Crystal, Symmetry, Case, Method, Remark, Result
cubic GaAs, -, "Se(As)–As(Ga), charge +1, atom: Se with 3 Ga at 2.45 to 2.46 Å and 1 As at 3.02 Å, part of the defect", HSE06 ΔSCF on r2SCAN geometries, "such values missed their lab check, which had only other elements; one k-point can split like atoms by about 0.3 eV", Se 3d core-level shift with respect to Se_As in the +1 charge state -0.89 eV
zinc-blende ZnSe, F-43m, "Cl on Se's site next to In on Zn's site, charge 0, atom: Se with 3 Zn at 2.43 to 2.45 Å and 1 In at 2.72 Å, 2.7 Å from the defect", HSE06 ΔSCF on r2SCAN geometries, "such values missed their lab check, which had only other elements", ΔE_B(Se 3d) relative to the perfect crystal -0.25 eV